Computed values

With r2SCAN-D4//ωB97X-D3(BJ), we obtain for the product complex for the gas-phase protonolysis reaction SiH2I2 + CH3C(O)OH → SiH2IOC(CH3)(O) + HI (spin multiplicity 1) (remark: not checked against measurements) a 298 K enthalpy referenced to the isolated reactants of -18.3 kJ mol⁻¹.

With PW6B95-D3(BJ)//ωB97X-D3(BJ), we obtain for the product complex of the gas-phase ligand exchange BBr3 + AlI3 → BBr2I + AlBrI2 (singlet) (remark: not checked against measurements) a 298 K enthalpy referenced to the isolated reactants of -33.0 kJ mol⁻¹.